First-principles data

Formula & Symmetry & System & Method & Remark & Result \\
\hline
MoCo2B4 & Immm & - & LAK & not checked against measurements & product ρλ of resistivity and mean free path (constant mean free path, along a) 14.2 ×10⁻¹⁶ Ω m²; product ρλ of resistivity and mean free path (constant mean free path, along b) 11.2 ×10⁻¹⁶ Ω m²; product ρλ of resistivity and mean free path (constant mean free path, along c) 22.5 ×10⁻¹⁶ Ω m²; product ρλ of resistivity and mean free path (constant mean free path, averaged over directions) 14.7 ×10⁻¹⁶ Ω m² \\
Cu9Mg2Y & P63/mmc, hexagonal & relaxed using the r2SCAN functional & r²SCAN & - & product ρλ of resistivity and mean free path (constant mean free path, along a) 19.9 ×10⁻¹⁶ Ω m²; product ρλ of resistivity and mean free path (constant mean free path, along c) 7.81 ×10⁻¹⁶ Ω m²; product ρλ of resistivity and mean free path (constant mean free path, from the conductivity's mean over directions) 13.1 ×10⁻¹⁶ Ω m² \\